CsCuO (Cmcm), temperature: 600, bands: hse06, carriers: holes, doping: 19 / strained cells' stresses (r2SCAN+U) / longitudinal elastic constant c_l (input to AMSET) 33 GPa
FeOCl-type TiNBr, temperature: 300, bands: hse06, carriers: electrons, doping: 19 / strained cells' stresses (r2SCAN+rVV10) / longitudinal elastic constant c_l (input to AMSET) 96 GPa
marcasite-type OsSb2, temperature: 300, bands: hse06, carriers: electrons, doping: 19 / strained cells' stresses (r2SCAN) / longitudinal elastic constant c_l (input to AMSET) 271 GPa
cinnabar HgTe (P3121), temperature: 300, bands: hse06, carriers: electrons, doping: 19 / strained cells' stresses (r2SCAN+rVV10) / longitudinal elastic constant c_l (input to AMSET) 43 GPa
MoO3 (I23), temperature: 900, bands: hse06, carriers: electrons, doping: 19 / strained cells' stresses (r2SCAN) / longitudinal elastic constant c_l (input to AMSET) 84 GPa
CuGaGeTe4 (I-4), temperature: 600, bands: hse06, carriers: electrons, doping: 19 / strained cells' stresses (r2SCAN) / longitudinal elastic constant c_l (input to AMSET) 63 GPa
RbInSb4 (C2), temperature: 600, bands: hse06, carriers: electrons, doping: 19 / strained cells' stresses (r2SCAN+rVV10) / longitudinal elastic constant c_l (input to AMSET) 31 GPa
BaHgSnP2 (Cc), temperature: 600, bands: hse06, carriers: holes, doping: 19 / strained cells' stresses (r2SCAN) / longitudinal elastic constant c_l (input to AMSET) 88 GPa
Be3N2 (R3m), temperature: 300, bands: hse06, carriers: electrons, doping: 19 / strained cells' stresses (r2SCAN+rVV10) / longitudinal elastic constant c_l (input to AMSET) 452 GPa
MgGa2GeSb4 (I-42m), temperature: 600, bands: hse06, carriers: electrons, doping: 19 / strained cells' stresses (r2SCAN+rVV10) / longitudinal elastic constant c_l (input to AMSET) 86 GPa
TlCuHfS3 (Cmcm), temperature: 900, bands: hse06, carriers: holes, doping: 19 / strained cells' stresses (r2SCAN) / longitudinal elastic constant c_l (input to AMSET) 87 GPa
Hg4As3P5 (P1) / strained cells' stresses (r2SCAN+rVV10) / longitudinal elastic constant c_l (input to AMSET) 57 GPa